First-principles data

(110)-oriented L10 PdNi surface (space group P4/mmm, tetragonal), film 11.3 angstroms in thickness / DFT-PBEsol / surface energy per unit area 2.07 J m⁻²
(11-20)-oriented Pb2CGe surface (space group R3m, rhombohedral), film 4.0 angstroms in thickness / PET-OMat-S (machine-learned potential) / surface energy per unit area 0.38 J m⁻²
(11-20)-oriented VReB4 surface (space group P-6m2, hexagonal), film 5.7 angstroms in thickness / DFT-PBEsol / surface energy per unit area 3.66 J m⁻²
(10-10)-oriented wurtzite cadmium(II) telluride surface, film 15.9 angstroms in thickness / r2SCAN+D4 (remark: doubtful: it includes the strain energy of another functional's geometry) / surface energy per unit area 0.31 J m⁻²
NiSbS (space group P213), (001) surface, 8.8 Å film / DFT-r2SCAN / surface energy per unit area 0.50 J m⁻²
InN (space group F-43m), (110) surface, 10.6 Å film / PBE+D3 / surface energy per unit area 1.51 J m⁻²
(001)-oriented gamma-lithium aluminium oxide surface, film 7.8 angstroms in thickness / DFT-PBEsol / surface energy per unit area 1.69 J m⁻²
vacancy-ordered double perovskite rubidium hexabromostannate(IV) (space group Fm-3m, cubic), (111) surface plane, film 12.7 angstroms in thickness / DFT-PBEsol (remark: doubtful: it includes the strain energy of another functional's geometry) / surface energy per unit area 0.11 J m⁻²
(100)-oriented rutile-type ruthenia surface, film 6.7 angstroms in thickness / DFT-PBEsol / surface energy per unit area 1.71 J m⁻²
SnSiO4 (space group I-4), (100) surface, 5.3 Å film / DFT-PBE / surface energy per unit area 0.57 J m⁻²
(11-20)-oriented CuPt-ordered Ga0.5Al0.5As surface, film 8.0 angstroms in thickness / MS2 (remark: doubtful: it includes the strain energy of another functional's geometry) / surface energy per unit area 0.79 J m⁻²
(11-20)-oriented CuPt-type In0.5Ga0.5As surface, film 4.2 angstroms in thickness / DFT-PBEsol / surface energy per unit area 0.48 J m⁻²
(10-10)-oriented ordered Hf0.5Ti0.5N surface (space group P-3m1, trigonal), film 5.3 angstroms in thickness / DFT-PBE / surface energy per unit area 1.55 J m⁻²
(100)-oriented MoGeSi surface (space group Cmmm, orthorhombic), film 7.0 angstroms in thickness / optB88-vdW (remark: doubtful: it includes the strain energy of another functional's geometry) / surface energy per unit area 1.96 J m⁻²
(11-20)-oriented GeSi2C2Sn surface (space group P3m1, trigonal), film 7.0 angstroms in thickness / SevenNet-0 (machine-learned potential) / surface energy per unit area 0.67 J m⁻²
(100)-oriented theta-aluminum(III) oxide surface, film 17.4 angstroms in thickness / DFT-PBEsol (remark: doubtful: it includes the strain energy of another functional's geometry) / surface energy per unit area 0.73 J m⁻² [lab value: Al2O3 (phase not stated): mean surface energy 0.905 J/m² (polycrystal)]
(11-20)-oriented hexagonal molybdenum monophosphide surface, film 6.5 angstroms in thickness / PET-MAD-S 1.6 (machine-learned potential) / surface energy per unit area 2.51 J m⁻²
(11-20)-oriented Al4C2Si surface (space group R-3m, rhombohedral), film 5.3 angstroms in thickness / DFT-PBE / surface energy per unit area 1.22 J m⁻²
(001)-oriented B1 lead monotelluride surface, film 9.7 angstroms in thickness / optB88-vdW / surface energy per unit area 0.37 J m⁻²
orthorhombic MgGeN2 (space group Pna21), (010) surface, 9.9 Å film / DFT-PBEsol / surface energy per unit area 1.80 J m⁻²
(010)-oriented titanium(IV) oxide surface (space group Pnma, orthorhombic), film 7.5 angstroms in thickness / MACE-MPA-0 (machine-learned potential) (remark: doubtful) / surface energy per unit area 0.41 J m⁻² [lab value: TiO2 (rutile, P42/mnm): mean surface energy 2.2 J/m² (anhydrous surface)]
(0001)-oriented hcp metallic silver surface, film 7.1 angstroms in thickness / WC / surface energy per unit area 1.02 J m⁻² [lab value: Ag (Fm-3m): mean surface energy 1.14 J/m² (crystal-vapour)]
half-Heusler ScNiSb (space group F-43m), (110) surface, 10.7 Å film / DFT-PBE (remark: doubtful: it includes the strain energy of another functional's geometry) / surface energy per unit area 1.36 J m⁻²
CoCuAl (space group I4mm), (110) surface, 4.0 Å film / DFT-r2SCAN (remark: doubtful: it includes the strain energy of another functional's geometry) / surface energy per unit area 1.65 J m⁻²